{"formula": "Ta3NbP4", "sg": "Imm2", "case": "(100) surface, 8.2 Å film", "xc": "DFT-r2SCAN", "nearest-neighbor distance averaged over all atoms [Å]": 2.483, "film thickness (nucleus to nucleus) [Å]": 6.816, "minimum interatomic distance [Å]": 2.447}
{"formula": "Co₃Ni(001)", "sg": "Pmmn", "case": "12.8-Å-thick slab", "xc": "DFT-r2SCAN", "nearest-neighbor distance averaged over all atoms [Å]": 2.428, "film thickness (nucleus to nucleus) [Å]": 11.25, "minimum interatomic distance [Å]": 2.390}
{"formula": "TiNb₄(001)", "sg": "C2/m", "case": "8.3-Å-thick slab", "xc": "DFT-r2SCAN", "nearest-neighbor distance averaged over all atoms [Å]": 2.662, "film thickness (nucleus to nucleus) [Å]": 7.368, "minimum interatomic distance [Å]": 2.486}
{"formula": "FeCoNi₃(100)", "sg": "I4mm", "case": "4.9-Å-thick slab", "xc": "DFT-r2SCAN", "nearest-neighbor distance averaged over all atoms [Å]": 2.375, "minimum interatomic distance [Å]": 2.299}
{"formula": "Pd₂In(010)", "sg": "Pnma", "case": "10.4-Å-thick slab", "xc": "DFT-r2SCAN", "nearest-neighbor distance averaged over all atoms [Å]": 2.710, "film thickness (nucleus to nucleus) [Å]": 8.684, "minimum interatomic distance [Å]": 2.684}
{"formula": "BaAg₂InSe₄(100)", "sg": "I4̄2m", "case": "3.6-Å-thick slab", "xc": "DFT-r2SCAN", "nearest-neighbor distance averaged over all atoms [Å]": 2.583, "film thickness (nucleus to nucleus) [Å]": 2.638, "minimum interatomic distance [Å]": 2.468}
{"formula": "Zr₂Ti₂C₃N(112̄0)", "sg": "R3̄m", "case": "6.3-Å-thick slab", "xc": "DFT-r2SCAN", "nearest-neighbor distance averaged over all atoms [Å]": 2.061, "film thickness (nucleus to nucleus) [Å]": 4.825, "minimum interatomic distance [Å]": 1.960}
{"formula": "NaRhF₆(001)", "sg": "Fm3̄m", "case": "4.2-Å-thick slab", "xc": "DFT-r2SCAN", "nearest-neighbor distance averaged over all atoms [Å]": 1.907, "film thickness (nucleus to nucleus) [Å]": 3.643, "minimum interatomic distance [Å]": 1.821}
{"formula": "HfNb₂Si₂(100)", "sg": "P4/mbm", "case": "10.2-Å-thick slab", "xc": "DFT-r2SCAN", "nearest-neighbor distance averaged over all atoms [Å]": 2.558, "film thickness (nucleus to nucleus) [Å]": 8.770, "minimum interatomic distance [Å]": 2.424}
{"formula": "MgY2Au", "case": "(110) film, about 8 Å thick, with Hg for the outermost Au", "xc": "DFT-PBEsol", "nearest-neighbor distance averaged over all atoms [Å]": 3.110, "thickness t measured between outermost atomic centres [Å]": 5.379, "minimum distance d_min from a substitution site to any atom in the rest of the slab [Å]": 3.090}
{"formula": "ZrSnS₄(100)", "sg": "P2₁", "case": "18.7-Å-thick slab", "xc": "DFT-r2SCAN", "nearest-neighbor distance averaged over all atoms [Å]": 2.470, "film thickness (nucleus to nucleus) [Å]": 18.39, "minimum interatomic distance [Å]": 2.415}
{"formula": "GdCuO₂", "case": "(112̄0) thin film, around 7 Å in thickness, indices relative to the ordered structure's axes, outermost Gd exchanged for Co", "xc": "DFT-PBEsol", "nearest-neighbor distance averaged over all atoms [Å]": 1.872, "thickness t measured between outermost atomic centres [Å]": 4.682, "minimum distance d_min from a substitution site to any atom in the rest of the slab [Å]": 1.852}
{"formula": "Sc₃In₂Se₆", "case": "(010) thin film, around 12 Å in thickness, indices relative to the ordered structure's axes, outermost In exchanged for Al", "xc": "DFT-PBEsol", "nearest-neighbor distance averaged over all atoms [Å]": 2.639, "thickness t measured between outermost atomic centres [Å]": 9.668, "minimum distance d_min from a substitution site to any atom in the rest of the slab [Å]": 2.798}
{"formula": "Ca₃Ag₂(100)", "sg": "P4/mbm", "case": "12.0-Å-thick slab", "xc": "DFT-r2SCAN", "nearest-neighbor distance averaged over all atoms [Å]": 2.992, "film thickness (nucleus to nucleus) [Å]": 10.63, "minimum interatomic distance [Å]": 2.775}
{"formula": "Mg₂ZnS₂Se(100)", "sg": "Cmc2₁", "case": "17.9-Å-thick slab", "xc": "DFT-HSE06", "nearest-neighbor distance averaged over all atoms [Å]": 2.393, "film thickness (nucleus to nucleus) [Å]": 16.18, "minimum interatomic distance [Å]": 2.315}
{"formula": "BiIn₂GaS₆(010)", "sg": "P2₁/m", "case": "5.7-Å-thick slab", "xc": "DFT-r2SCAN", "nearest-neighbor distance averaged over all atoms [Å]": 2.372, "film thickness (nucleus to nucleus) [Å]": 5.916, "minimum interatomic distance [Å]": 2.144}